| formula | space group | system | theory | remark | change in the work function from the clean surface's [eV] |
|---|---|---|---|---|---|
| cubic Cu | Fm3̄m, No. 225 | foreign Au atom on the (100) crystal face, substitutional Au on a mid-terrace top-layer Cu site of unreconstructed vicinal (9 1̄ 1), 11.4 Å wide terraces, one Au every 7.6 Å along the [011] step direction | PBEsol | converged only to about 0.04 eV | 0.06 |